Crystal  Symmetry  Functional  Remark  Calculated band gap [eV]
Cu2HgMnSe4  I-42m  HSE06  -  0.00
AlGeTe  R-3m  HSE06  -  1.26
monoclinic In2Sn3F8  #15  r²SCAN+rVV10  -  2.87
rhombohedral TlPtF6  #148  r2SCAN  -  1.36
orthorhombic NiZn5  #38  r2SCAN  -  0.00
rhombohedral Ba7CaIr2O12  #155  HSE06  -  1.33
RbCuCoSe3  P21/m  HSE06  -  0.00
KTl5Cl6  C2/m  r²SCAN+rVV10  -  2.97
C18H18N2S2  Cc  HSE06  -  3.74
orthorhombic AlPu3S6  #36  r2SCAN  -  0.56
tetragonal NiRu2Pt2  #139  HSE06  -  0.00
Ti3W(PO4)6  R3  HSE06  -  3.95
rhombohedral Na7USe6  #146  r²SCAN+rVV10  -  1.38
triclinic C15H16N5O3  #2  r²SCAN+rVV10  -  1.23
tetragonal NH4AgMoS4  #82  HSE06  -  2.02
monoclinic Ba2LaF7  #8  HSE06  -  8.26
trigonal RbTlMgBr6  #149  HSE06  -  2.69
RbB3O5  C2/c  HSE06  -  7.61
orthorhombic Mg3AuZn  #74  r2SCAN  -  0.00
monoclinic Y4MnS7  #8  HSE06  -  1.82
triclinic CdGa2SeS3  #1  HSE06  -  3.00
cubic K2HoNpO6  #225  HSE06  4f levels left out  3.08
rhombohedral SbSiSe3  #148  HSE06  -  0.98
chkalovite (Na2BeSi2O6)  -  HSE06  -  6.73
monoclinic Sr6ZnTc2O12  #12  HSE06  -  1.47
monoclinic Cs3PmTm2Te6  #12  HSE06  4f levels left out  1.89
triclinic C14H20CuN10O8  #2  HSE06  -  4.19
Sr3P3N7  P2/c  GW (G0W0 from r²SCAN)  -  5.15
cubic Rh2CuSi  #225  r2SCAN  -  0.00
FeCoGa2  I4/mmm  r2SCAN  -  0.00
Ni3Cu4Zn2  C2/m  r2SCAN  -  0.00
rhombohedral Sr3YFeO6  #167  HSE06  -  3.42